Computed values

With PW91, we obtain for Si2GeSn (Pmm2, #25) a volume of 24.7 Å³ per atom.
Calculations on Ga3PAsSb (Imm2, #44) ((001) plane strained biaxially by +0.5%) with HSE06@PBE yield a theoretical band gap of 0.98 eV.
With DFT-PBEsol, we obtain for Au2InGaO4 (C2/m, #12) a volume of 13.3 Å³ per atom.
Calculations on a 2D sheet of GaN with HSE06@PBE yield a theoretical band gap of 3.41 eV.